formula, symmetry, method, DOS at the Fermi level [per eV per atom]
Y2Pd5Ga4, "Fmmm, #69", DFT (r2SCAN), 0.54
PdAgZn2, "P4/mmm, #123", DFT (r2SCAN), 0.30
Y2NiIr4Ge3, P-4m2, DFT (r2SCAN), 0.49
CaNiIn, "Pnma, #62", DFT (r2SCAN), 0.54
Y4GaAsS2, "P2/m, #10", DFT (r2SCAN), 0.21
CaZn12, "I4/mmm, #139", DFT (r2SCAN), 0.23
MgPt3Zn2, "Cmmm, #65", DFT (r2SCAN), 0.22
MgNi2Zn3, P6/mmm, DFT (r2SCAN), 0.51